Computed values

Formula	Case	Method	Remark	Result
low-k OSG hydrolysis in water with HF assisting (cluster Si(CH3)3-OSiH3, Si-O bond broken)	with 3 extra water molecules treated explicitly, 1 mol L⁻¹ etchant, direct pathway involving no adduct	LC-ωPBE-D3(BJ)/SMD//B3LYP-D4	this method missed its lab check; the change with temperature is unreliable	base-10 logarithm of the per-bond Eyring rate in s⁻¹ at 80 °C and an etchant concentration of 1 mol L⁻¹ -4.9
thermal ALD of NiAl on Al/Ni-terminated NiAl(110) from Ni(PF3)4, then Al(CH3CH(CH2)CH3)3	doses: 10 Pa for 2 s then 100 Pa for 10 s, with 5 s purges	a mean-field microkinetic model on rev-vdW-DF2 (worse than guessing on published processes)	this model missed its lab check; no growth of NiAl, with solid C favoured; that may be false, as this functional puts deposition too far uphill; not yet steady	net Al gain per ALD cycle at a substrate temperature of 200 °C 0.014 atoms/nm²; net Ni gain per ALD cycle at a substrate temperature of 200 °C 0.00 atoms/nm²
β-Si3N4 (0001) surface without adsorbates	Cl atom (bonded to Si of the surface; Cl-surface Si 2.05 Å) of the adsorbed product of the step HfCl3* → HfCl2* + Cl* (earlier: HfCl4 dissociates at its bond to Cl), coverage 0.67 × 10¹⁴ cm⁻²	HSE06 ΔSCF on r2SCAN+rVV10 geometries	not checked against measurements; the surface is metastable, as it has a lower form; the product may have lower forms	Cl 2p3/2 core-level shift with respect to Hf-bound Cl in gaseous HfCl4 -2.30 eV
Al2SiO5 in non-crystalline form	one Ar atom, at one cell's limiting aperture, a ring window of 5 Al, 2 Si and 7 O atoms, centered 1.48 Å from the closest atom of the undeformed glass, nearest contact Ar–O 2.46 Å	r2SCAN on r2SCAN+rVV10 geometries	not checked against measurements; a learned potential made the glass; bonds of the glass change; counted from a lower form of the glass	overall diffusion barrier along the optimal minimum-energy path (MEP) through the glass, referenced to the lowest-energy site 1.92 eV